Calculated properties

At the r2SCAN+D3(BJ) level, La2SnCl2 (R-3m, No. 166) shows an average electron effective mass of 0.37 m0.

According to HSE06+D3, W3S2Se2Te2 (P3m1, No. 156) (under 1 GPa pressure) has an average electron effective mass of 0.53 m0.

At the r²SCAN level, BaCa2InO4F (I4/mcm) shows an average electron effective mass of 0.48 m0.

At the HSE06 level, MgLa2HfO6 (R-3, No. 148) (remark: doubtful) shows an average electron effective mass of 1.51 m0.

According to r2SCAN+D3(BJ), C13H6F4O4Se (P2_12_12_1, No. 19) (remark: doubtful) has an average electron effective mass of 5.74 m0.

According to HSE06, GeSb4S7 (P-3m1, No. 164) ((0001) biaxial strain, ε = -0.75%) has an average electron effective mass of 0.22 m0.

At the r²SCAN level, Al5GaN5As (P1, No. 1) (+2.4% (001) biaxial strain, out-of-plane dimension fixed) shows an average electron effective mass of 0.24 m0.

According to HLE16, Pb4SSe2Te (Imma) (Imma order with 62% unlike pairs) has an average electron effective mass of 0.23 m0.

According to PBEsol, wurtz-kesterite Li2ZnSnS4 has an average electron effective mass of 0.36 m0.

At the mTASK level, CsKTeSe (P3m1, No. 156) shows an average electron effective mass of 0.49 m0.

At the LDA level, BaSrLaNbO6 (Cm, No. 8) (remark: doubtful) shows an average electron effective mass of 0.99 m0.

According to PBEsol, Rb2LaBiS4 (P2/m) (at 1 GPa) has an average electron effective mass of 0.39 m0.

At the r²SCAN level, InAsS4 (I-4, No. 82) shows an average electron effective mass of 0.88 m0.

According to MS1, PdO2F2 (P-1) has an average electron effective mass of 2.53 m0.

According to r²SCAN, RbNaBi2Ti4O12 (Amm2, No. 38) (keeping the KNaBi2Ti4O12 lattice) (remark: doubtful) has an average electron effective mass of 0.99 m0.

At the r2SCAN+D3(BJ) level, C20H14S2 (P2_1/c, No. 14) (under 4 GPa pressure) shows an average electron effective mass of 1.15 m0.